Calculated properties

## monoclinic HfO2 [P21/c], W on Hf's site next to a vacancy of Hf, charge -1, spin 1/2, about C1 symmetry, nucleus: Hf with 7 O at 2.04 to 2.24 Å, 2.22 Å from the atom with the most spin
HSE results
remark: this charge is never the stable one; the isotropic part lacks core polarization
¹⁷⁷Hf A-tensor eigenvalue of smallest magnitude: -16.5 MHz
¹⁷⁷Hf principal hyperfine coupling constant (middle by magnitude): -17.3 MHz
¹⁷⁷Hf A-tensor eigenvalue of largest magnitude: -18.8 MHz